Simulation summary

At the PET-OMAD-S (machine-learned potential) level, tetragonal dimanganese phosphide (Mn2P) in I4/mcm, No. 140 (+2.4% shear strain between [001] and [110]) (remark: without LO-TO splitting) shows an ω_max(Γ) of 550 cm⁻¹.